{"compound": "amorphous SiO2 (1.4 free OH per nm²)", "system": "ligand transfer O* + COF2 → O-COF* + F*, which hands F to a top Si atom (originally bonded to 4 O), in-plane supercell area: 1.45 nm2", "method": "transition-state theory on r2SCAN+rVV10", "remark": "not checked against measurements; one patch of a glass that a learned potential made; the site is in a strained three-membered ring; the surface is metastable, as it has a lower form", "log10 of the rate in s⁻¹ at which a free site reacts over the barrier with the gas at 1 Torr, 150 °C": -9.6, "log10 of the rate in s⁻¹ at which a free site reacts over the barrier with the gas at 1 Torr, 250 °C": -7.6, "log10 of the rate in s⁻¹ at which a free site reacts over the barrier with the gas at 1 Torr, 350 °C": -6.2, "common logarithm of the elementary-step rate constant in s⁻¹ at 150 °C, referenced to the adsorbed state": -3.0, "common logarithm of the elementary-step rate constant in s⁻¹ at 250 °C, referenced to the adsorbed state": -0.2, "common logarithm of the elementary-step rate constant in s⁻¹ at 350 °C, referenced to the adsorbed state": 1.6}
{"compound": "fluorine-terminated m-HfO2(001) with a bridging F density of 7.6 nm⁻²", "system": "C atom (bonded to 3 H and N; one of 4 alike) of intact adsorbed SiMe2(NMe2)2, surface coverage 0.95 nm⁻²", "method": "r2SCAN ΔSCF on r2SCAN+rVV10 geometries", "remark": "its lab check passed, but had no case like this; one of several forms of this termination; the surface is metastable, as it has a lower form", "C 1s BE (vs. E_vac of the adsorbate-free surface, one-point calibration to experiment) [eV]": 291.31}
{"compound": "Ru(0001), with a quarter layer of O in hcp hollows (2×2)", "system": "recoil ejection of Ru from the surface, kick along the outward normal to the Ru atom, which has 9 Ru-Ru bonds to the surface and lies 1.23 Å below the highest atom, 1.01 nm² cell at 0 K", "method": "r²SCAN", "average Ru-Ru bond length to the surface before the kick [Å]": 2.65, "Bader effective charge of the struck ruthenium atom before momentum transfer [e]": 0.00, "average QTAIM charge of the Ru atoms directly bonded to it before the impulse [e]": 0.16}
{"compound": "loss of one H atom from adsorbed Ir(CH2CHCH2)3 to the Ir(111) surface, leaving Ir(CH2CHCH2)2(CH2CHCH)* and H*, at an oxygen precoverage of 7.4 atoms per nm²", "system": "periodic surface cell of 1.61 square nanometres", "method": "r2SCAN+rVV10//rev-vdW-DF2", "remark": "the same calculation in rev-vdW-DF2 missed its lab check on clean surfaces' barriers; the barrier may be too low, as DFT didn't follow the whole path; the clean surface was searched harder than the layer; it binds differently on the clean surface", "transition-state energy relative to that on the clean surface, both referenced to the gas phase [eV]": 0.82}
{"compound": "transition state for diffusion of O into the Si/Ti-terminated C54-TiSi2(131) surface", "system": "axes a < b < c, 1.4 O atoms/nm², between its most stable site up to 2.15 Å deep and that 2.15 to 4.3 Å deep", "method": "rev-vdW-DF2", "vibrational wavenumber of O in the frozen host (lower of two modes normal to the path) [cm-1]": 435, "frozen-host vibration frequency of the oxygen atom for the harder of its two modes transverse to the path [cm-1]": 466}
{"compound": "clean Mo(110) surface", "system": "surface Mo atom (bonded to 10 Mo, and to N of the adsorbate; 0.2 Å above the adsorbate-free surface's top heavy atom; one of 3 alike) beside intact adsorbed Ta(NtBu)(NEt2)3, surface coverage 0.65 nm⁻²", "method": "RPBE ΔSCF on r2SCAN+rVV10 geometries", "remark": "its lab check passed, but had no case like this", "BE(Mo 3d5/2) relative to the Fermi edge with single-line experimental calibration [eV]": 227.82, "E_B(Mo 3d5/2) − E_B(substrate Mo 3d5/2) [eV]": -0.08}
{"compound": "restructured amorphous Si3N4 with fluorine and NH", "system": "one impact of a neutral 5 eV O atom, normal incidence, impact parameter 1.77 Å to H (0.7 Å above the top) and 1.30 Å to N (at the top), slab at 0 K, at the instant of peak force on the projectile", "method": "r2SCAN molecular dynamics", "remark": "the total energy wasn't well conserved; one trajectory, not a mean; a learned potential made the glass", "projectile kinetic energy [eV]": 1.40}
{"compound": "elemental silicon", "system": "gallium–nickel defect pair (Ga_Si–Ni_i), lowest-energy structure taken separately for each charge", "method": "r²SCAN", "P_min (q = 0), lowest principal value of the elastic dipole tensor P_ij (P > 0 for expansion) [eV]": 1.1, "middle principal value of the elastic dipole tensor P_ij at q = 0 (positive = expands the crystal) [eV]": 5.7, "maximum eigenvalue of the elastic dipole tensor P_ij for q = 0 (positive = expansive) [eV]": 9.2}
{"compound": "sapphire (aluminum(III) oxide)", "system": "platinum at an interstitial site (Pt_i), M_tot = 0 μ_B at q = +2, M_tot = 1 μ_B at q = +1", "method": "r²SCAN", "remark": "such barriers missed their lab check, and real ones can be far lower", "classical barrier for electron capture at charge state +2 (configuration-coordinate diagram) [eV]": 1.27, "Marcus barrier for electron capture in charge state +2 [eV]": 0.75, "classical barrier to hole trapping by the defect in charge state +1, from configuration-coordinate curves [eV]": 0.29, "Marcus-theory energy barrier to hole capture, initial charge +1 [eV]": 0.17}
{"compound": "amorphous In-Ga-Zn oxide (In:Ga:Zn = 5:1:3)", "system": "Ga atom (bonded to 4 O at 1.81 to 1.89 Å) (the lower in coupling of 2 such), defect-free, quenched sample 5", "method": "LAK on r2SCAN geometries", "remark": "such values missed their lab check; a learned potential made the glass", "⁷¹Ga NMR quadrupolar coupling parameter C_Q [MHz]": -13.2}
{"compound": "•N≡Ga2Al dangling bond with an added F, near the interface of SiO2 on polar-face Al0.25Ga0.75N", "system": "1.1 Å from the SiO2/N-face Al0.25Ga0.75N(000-1) interface (interface 2), on the Al0.25Ga0.75N side", "method": "HSE06", "remark": "one site in one model; shallow levels aren't counted; a lower structure may be missing; the passivant doesn't stay bonded at the defect; the defect moves or rebonds away from this site", "most stable defect charge state with the Fermi energy at the valence-band maximum of Al0.25Ga0.75N [e]": 0.00, "stable charge q at the Al0.25Ga0.75N conduction-band edge Fermi level position [e]": -2}
{"compound": "H2 on 4H-SiC(0001) terminated by one H atom per surface Si atom", "system": "associative (non-dissociative) adsorption at 1.02 nm⁻²", "method": "ωB97M-V//r2SCAN+rVV10", "remark": "not checked against measurements", "adsorption energy, negative when adsorption is favourable [eV]": -0.04}
{"compound": "ordered Hf0.5Zr0.5O2", "space_group": "No. 7", "system": "tantalum–yttrium defect pair (TaHf–YZr), polar o-phase, (001) planes stacked Hf/Zr/Hf/Zr, q = 0", "method": "r²SCAN", "average partial charge from Bader analysis of 2 oxygen atoms 3.1 Å away from the defect center [e]": -1.34, "Bader charge on a single O atom at 3.3 Å from the defect centre [e]": -1.33, "Bader charge on a single O atom at 3.5 Å from the defect centre [e]": -1.34, "Bader charge on a single O atom at 3.7 Å from the defect centre [e]": -1.33, "average partial charge from Bader analysis of 2 oxygen atoms 3.8 Å away from the defect center [e]": -1.33, "Bader charge on a single O atom at 4.1 Å from the defect centre [e]": -1.35}
{"compound": "reaction Pt(MeCp)(CH3)3(g) + 41/4 O2(g) → Pt(s) + 9 CO2(g) + 11/2 H2(g) + 5/2 H2O(g)", "method": "RPBE//rev-vdW-DF2", "remark": "this method missed its lab check, putting depositions too far uphill", "electronic contribution to the reaction energy [eV]": -40.96, "Gibbs free energy of reaction at 200 °C and 1 bar partial pressure of each gas [eV]": -44.53, "Gibbs free energy of reaction at 300 °C and 1 bar partial pressure of each gas [eV]": -45.13, "Gibbs free energy of reaction at 400 °C and 1 bar partial pressure of each gas [eV]": -45.75}
{"compound": "the reaction HfCp2Cl* → HfCp2* + Cl* on Hf/N-terminated HfN(100)", "method": "harmonic transition-state theory on RPBE//rev-vdW-DF2", "log10 of the forward rate coefficient in s⁻¹ at 200 °C": 7.3, "log10 of the forward rate coefficient in s⁻¹ at 300 °C": 8.2, "log10 of the forward rate coefficient in s⁻¹ at 400 °C": 8.9, "common logarithm of the rate constant of the back reaction in s⁻¹ per site, at 300 °C and unit coverages": 5.5}
{"compound": "interfacial Ge dangling bond (Si₂Ge back-bonds) at SiO2 on unstrained Si0.5Ge0.5(001)", "system": "0.9 Å into the Si0.5Ge0.5 from interface 1, total charge 0, reaction: Ge-H + H′2 → Ge-H′ + HH′", "method": "HISS", "remark": "one path at one site in one model; the same calculation in HSE06 missed its lab check", "reaction energy, ΔE [eV]": 0.00}